DFT results

Compound, Space group, System, Method, E_vac − E_VBM [eV]
Ba3 In2 P4, C2/c, "(101)-oriented surface, In termination above P, from the bulk band edges", HSE06, 3.78
BaBi2B4O10, P21/c, "(10-2) surface, ending in O over B, from the bulk band edges", r²SCAN, 5.71
Dion–Jacobson CsBiNb2O7, -, "(210)-oriented surface, O termination above O, O, Nb and CsBiO, from the bulk band edges", r²SCAN, 7.16
Sr4Te3S, P2/c, "(121) surface, ending in Sr over Sr2Te3S, from the bulk band edges", HSE06, 4.79
Ca2 O6 Ta1 V1, P21/c, "(010)-oriented surface, 2 O termination above Ca, from the bulk band edges", HSE06, 5.58
Ba2AgTeO6, I4/m, "(001) surface, ending in half a plane of Ba over O, from the bulk band edges", HSE06, 4.31
F5 Fe1 Sr1, P21/c, "(010)-oriented surface, a half layer of F termination above F, from the bulk band edges", HSE06, 9.63
TlCl2, I41/a, "(101) surface, ending in TlCl over Cl, from the bulk band edges", r²SCAN+rVV10, 6.89
SrLaO2(O2), Cm, "(100) surface, ending in O over O, O and Sr, from the bulk band edges", HSE06, 6.13
Mg3 Nb2 O8, C2/m, "(111)-oriented surface, a half layer of O termination above a half layer of O and Mg, from the bulk band edges", HSE06, 9.26
Ag3 F8 Fe1, P1, "(010)-oriented surface, 2 F termination above 2 Ag, from the bulk band edges", HSE06, 7.29
hexagonal La2O3, P-3m1, "(0001)-oriented surface, O termination above La, from the bulk band edges", r²SCAN, 5.65